Simulation summary

Within r2SCAN meta-GGA, TaU2Na3N6 in #12 is found to have an electron mass (at 7° from a) of 1.0 m_e, an electron mass (along b) of 1.0 m_e and an electron mass (at 7° from the normal to the ab plane) of 13 m_e.
Within r2SCAN meta-GGA, ordered Hf1.5Zr0.5Co in #26 is found to have a formation energy of -0.21 eV per atom.